[r2SCAN+rVV10] YSc2Ga3N6 (P-3m1): electron effective mass = 0.34 m_0
[r2SCAN] Ca₂Cu₄S₃Se (#8): E_f = -1.08 eV atom⁻¹
[MS1] Co₂MoTa (#47) (remark: doubtful: it includes the strain energy of another functional's geometry): E_f = -0.02 eV atom⁻¹
[PBEsol] Tl3TeBr (C2/m), -3% biaxial strain in the (100) plane: strain-induced change in total energy = 4.499 meV per atom, ⟨σ∥⟩ (tension positive) = -0.745 GPa
[r2SCAN] LuOPZn (#166), -1.6% strain applied along the [11̄00] axis: cell volume per atom = 15.6 Å³ per atom
[r2SCAN] cesium tellurate (Cs₂TeO₄) (#139): E_f = -1.49 eV atom⁻¹
[HSE06] CuAlSnSe4 (I-4): cell volume per atom = 25.3 Å³ per atom
[PBEsol] CuMgScZn (#216): bulk modulus B = 81 GPa
[PET-OMat-S (machine-learned potential)] TaPt5 (Cmmm) (remark: without LO-TO splitting): highest-frequency Γ mode without LO–TO splitting = 171 cm⁻¹
[PET-OMAD-S (machine-learned potential)] In₄LuS₈Sc (#12): lowest q = 0 optical phonon frequency ν_opt (minus sign if imaginary) = 35.38 cm⁻¹
[HSE06] PdRuTi₄ (#123): VRH shear modulus G = 89.33 GPa, aggregate Young's modulus Y (VRH) = 228.1 GPa, second-order elastic constant C11 = 320.1 GPa, second-order elastic constant C12 = 98.29 GPa, second-order elastic constant C13 = 117.5 GPa, second-order elastic constant C33 = 236.8 GPa
[r2SCAN] hcp tin: ρλ figure of merit for c-axis transport = 6.631 10⁻¹⁶ Ω m²